Simulation summary

TaRu5Si4 (P4/mmm), (110) surface, 6.2 Å film by vdW-DF-C09 → electron work function 4.72 eV
Sn₄Co (Ccce, no. 68), (110) facet, 8.2 Å film by r2SCAN → electron work function 4.40 eV